First-principles data

compound; symmetry; case; method; remark; result
ordered W0.75Mo0.25O3; P4; nitrogen substitutional on oxygen (N_O) (site 6 of 6), on 1 of 24 sublattice sites; PBEsol; -; net spin moment of the cell 1 μB
Zn4S3Se; P3m1; neutral Zn vacancy (site 1 of 4), 32-atom cell; LDA; doubtful; "net spin moment of the cell 0.146 μB; largest spin moment on one atom 0.024 μB"
Al3InN4; P-43m; Sn substituting for In, 1 in 4; mBJ; doubtful; "net spin moment of the cell 0.312 μB; largest spin moment on one atom 0.024 μB"
In2SbI; -; selenium substitutional on iodine (Se_I) in a sheet, doped with 25% selenium; PBEsol; doubtful: the moment doesn't fit the electron count, so bands are partly filled on this k-mesh; "net spin moment of the cell 0.555 μB; largest spin moment on one atom 0.052 μB"
GeSiO4; Cmmm; Cl substituting for O (next to 1 Ge and 2 Si), 1 in 16; PBE; doubtful: the moment doesn't fit the electron count, so bands are partly filled on this k-mesh; "net spin moment of the cell 0.525 μB; largest spin moment on one atom 0.139 μB"
CaSnF6; R-3; In substituting for Sn, 1 in 4; revPBE; -; "net spin moment of the cell 1 μB; largest spin moment on one atom 0.145 μB"
GaN; -; manganese substitutional on gallium (Mn_Ga), on 1 of 18 sublattice sites; PBE; doubtful; net spin moment of the cell 4 μB
MgS; P6_3mc; neutral magnesium self-interstitial (Mg_i), calculated in a cell of 64 atoms; PBE+D4; -; "net spin moment of the cell 0.000 μB; largest spin moment on one atom 0.000 μB"
YTaO4; C2/m; Hf substituting for Ta, 25% Hf; PBE; -; "net spin moment of the cell 1 μB; largest spin moment on one atom 0.357 μB"
ordered Ge0.5Si2.5N4; Pm; neutral vacant nitrogen site (Va_N) (site 1 of 8), calculated in a cell of 28 atoms; PBE+D3(BJ); -; "net spin moment of the cell 1 μB; largest spin moment on one atom 0.381 μB"
ordered Sc0.5Al0.5N; P3m1; neutral vacant scandium site (Va_Sc), calculated in a cell of 36 atoms; LDA; -; "net spin moment of the cell 3 μB; largest spin moment on one atom 0.572 μB"
Li4PbSe2I2; P4/mmm; sulfur substitutional on iodine (S_I) (8-fold site), doped with 25% sulfur; LAK; -; "net spin moment of the cell 1 μB; largest spin moment on one atom 0.149 μB"
ScBi2AlO6; R3; neutral vacant bismuth site (Va_Bi) (site 2 of 2), calculated in a cell of 30 atoms; PBEsol; -; "net spin moment of the cell 1 μB; largest spin moment on one atom 0.144 μB"
BaCO3; C2/m; boron substitutional on carbon (B_C), doped with 25% boron; PBE; doubtful: a missing or small moment may come from starting with too little spin, or none; "net spin moment of the cell 0.000 μB; largest spin moment on one atom 0.000 μB"
ordered Ga0.5Al0.5As0.5Sb0.5; Pmm2; titanium substitutional on aluminum (Ti_Al), -3% equibiaxial strain parallel to (001), a {001} plane of the underlying tetragonal lattice, Ti doping level 25%; PBE; -; "net spin moment of the cell 0.938 μB; largest spin moment on one atom 0.616 μB"
ordered BiSbSe0.5Te2.5; -; neutral tellurium antisite on the antimony site (Te_Sb) (next to 6 Te) in a sheet, calculated in a cell of 20 atoms; r²SCAN; doubtful; "net spin moment of the cell 0.333 μB; largest spin moment on one atom 0.104 μB"